First-principles data

crystal & symmetry & functional & result \\
\hline
Y$_{2}$Hf$_{2}$O$_{5}$Se$_{2}$ & I4/mmm, no. 139 & r²SCAN & average volume of yttrium atoms by Bader partitioning 13.5 Å³; average volume of hafnium atoms by Bader partitioning 10.9 Å³; average volume of oxygen atoms by Bader partitioning 16.1 Å³; average volume of selenium atoms by Bader partitioning 28.2 Å³ \\
V$_{6}$CoAs & Pm$\bar{3}$, no. 200 & r²SCAN & interband ε$_{2}$ at 3 eV 18; interband ε$_{2}$ at 5 eV 12 \\